Simulation summary

Task: estimate the AM05 result for Ag3BiO4 (Amm2) (remark: doubtful: it includes the strain energy of another functional's geometry).
Answer: energy per atom referenced to the I-42m atomic arrangement -7.531 meV per atom

Task: estimate the SCAN+rVV10 result for Cu<sub>2</sub>HgSe<sub>4</sub>Sn (Amm2, no. 38) (remark: doubtful: it includes the strain energy of another functional's geometry).
Answer: energy per atom referenced to the I-42m atomic arrangement 47.03 meV per atom

Task: estimate the hybrid DFT (HSE06) result for CdHg<sub>2</sub>S<sub>4</sub>Zn (P1, no. 1).
Answer: energy per atom referenced to the I-42m atomic arrangement 6.568 meV per atom

Q: What does DFT-PBEsol give for Ag<sub>2</sub>CdSiTe<sub>4</sub> (C2, no. 5) (remark: doubtful: it relaxed to a cell whose proportions differ from the given one's by over 8%)?
A: The energy per atom referenced to the I-42m atomic arrangement is -4.466 meV per atom.